reaction of adsorbed Mo(NH₂)Br₃ with adsorbed H to produce adsorbed Mo(NH₂)Br₂ and HBr on the Mo/N-terminated (001) surface of β-Mo₂N
functional: optB88-vdW//rev-vdW-DF2
remark: this method puts whole depositions too far uphill
ΔE_rxn (species adsorbed separately): 2.14 eV